## Fm-3m Al(111)/P2/c YTaO4(001) junction
r2SCAN+rVV10 results
minimum atom–atom distance between film and substrate: 1.85 Å
interface dipole potential: 0.232 eV